* TiVO4 in I-4m2, -1.5% biaxial strain parallel to (001): DFT-r2SCAN lattice strain Δd/d0 of the (001) planes 2.659 %
* Fe5CoRh2 in I4/mmm, -0.75% biaxial strain parallel to (001): DFT-PBEsol lattice strain Δd/d0 of the (001) planes 0.855 %
* LaMnPtGe2 in I-4m2, -3% biaxial strain parallel to (001): DFT-PBEsol lattice strain Δd/d0 of the (001) planes 3.153 %
* Al3Mo2Cu in P4/mmm, -1% biaxial strain parallel to (001): DFT-r2SCAN lattice strain Δd/d0 of the (001) planes 0.725 %
* ordered In0.5Ga0.5Bi in I-42d, +1.2% biaxial strain parallel to (001): DFT-r2SCAN lattice strain Δd/d0 of the (001) planes -1.298 %
* Mn4Co2GaSi in P-4m2, +2.4% biaxial strain parallel to (001): DFT-PBEsol (remark: doubtful) lattice strain Δd/d0 of the (001) planes -2.500 %
* ordered Ge0.9Sn0.1 in I-4, +1.6% biaxial strain parallel to (001): DFT-r2SCAN lattice strain Δd/d0 of the (001) planes -1.156 %
* Ti5Ni3 in P4/mmm, +2.4% biaxial strain parallel to (001): DFT-r2SCAN lattice strain Δd/d0 of the (001) planes -3.640 %
* ordered PbSe0.5S0.5 in P4/mmm, -0.75% biaxial strain parallel to (001): DFT-r2SCAN lattice strain Δd/d0 of the (001) planes 0.178 %
* Sc5Co4Pd in P4/mmm, -1% biaxial strain parallel to (001): DFT-r2SCAN lattice strain Δd/d0 of the (001) planes 0.812 %
* MnFeCo3Ni3 in P4mm, +2.4% biaxial strain parallel to (001): DFT-PBEsol lattice strain Δd/d0 of the (001) planes -2.651 %
* UWN4 in P4/mmm, +1.5% biaxial strain parallel to (001): DFT-r2SCAN lattice strain Δd/d0 of the (001) planes -0.707 %
* GdMn2Si2 in I4/mmm, +0.8% biaxial strain parallel to (001): DFT-PBEsol lattice strain Δd/d0 of the (001) planes -0.683 %
* CuCdGe2As4 in I-4, +1.2% biaxial strain parallel to (001): DFT-r2SCAN lattice strain Δd/d0 of the (001) planes -1.595 %
* UFe2P2 in P4/nmm, +1% biaxial strain in the (001) plane: DFT-PBEsol lattice strain Δd/d0 of the (001) planes -0.864 %
* Mo2Al3 in I4/mmm, -1.2% biaxial strain in the (001) plane: DFT-r2SCAN lattice strain Δd/d0 of the (001) planes 1.026 %
* ordered LaAs0.8Sb0.2 in I4/mmm, -0.75% biaxial strain parallel to (001): DFT-r2SCAN lattice strain Δd/d0 of the (001) planes 0.231 %
* B11 TiAu, +2% biaxial strain parallel to (001): DFT-r2SCAN lattice strain Δd/d0 of the (001) planes -2.198 %
* Hf3FeRh2 in P4/mmm, +1.2% biaxial strain parallel to (001): DFT-r2SCAN lattice strain Δd/d0 of the (001) planes -1.751 %
* Hf3FeIr2 in P4/mmm, -1.2% biaxial strain parallel to (001): DFT-r2SCAN lattice strain Δd/d0 of the (001) planes 1.105 %
* MgPt4PdSb in P4/mmm, +0.75% biaxial strain parallel to (001): DFT-r2SCAN lattice strain Δd/d0 of the (001) planes -0.891 %
* Mg3Lu4Al in P4/mmm, -1.2% biaxial strain parallel to (001): DFT-r2SCAN lattice strain Δd/d0 of the (001) planes 1.650 %
* K2LiAg3V2O8 in P-4, +1% biaxial strain in the (001) plane: DFT-r2SCAN lattice strain Δd/d0 of the (001) planes -1.897 %
* Nb5Te4 in I4/m, -0.5% biaxial strain parallel to (001): DFT-r2SCAN lattice strain Δd/d0 of the (001) planes 0.491 %